Calculated properties

PBEsol gives a neutral Pt vacancy (site 3 of 4) in ScPt9Sn2 (P4/mmm) (24-atom cell) a density of states within about 0.4 eV of the Fermi level of 0.490 states/eV per atom. PBEsol gives $\mathrm{Co_{Ag}}^{×}$ in NbCo$_4$Ag (F-43m, No. 216) (24-atom cell) a density of states within about 0.4 eV of the Fermi level of 1.311 states/eV per atom, a spin polarisation near the Fermi level of -50.22 %, a net spin moment of the cell of 14.47 μB and a largest spin moment on one atom of 1.424 μB.